## CsHBr2 (space group No. 140)
DFT-LDA results
E_f: -1.35 eV per atom

## Cu2RhAl3 (space group P4/mmm)
PET-OMAD-S (machine-learned potential) results
E_f: -0.51 eV per atom

## Ta2TiSi3C6 (space group P3m1)
optB88-vdW results
remark: doubtful: it includes the strain energy of another functional's geometry
E_f: -0.13 eV per atom

## In3Ga2BAs6 (space group No. 156)
PET-OMAD-S (machine-learned potential) results
E_f: -0.03 eV per atom

## La2PtP2 (space group P63/mmc)
MS0 results
remark: doubtful: it includes the strain energy of another functional's geometry
E_f: -1.52 eV per atom

## NbPtTe4 (space group P2/m)
rev-vdW-DF2 results
E_f: -0.25 eV per atom

## Nb2TiSiC4 (space group P3m1)
RPA@r2SCAN results
E_f: 0.01 eV per atom

## Zr4Cd (space group No. 12)
SOGGA results
E_f: -0.04 eV per atom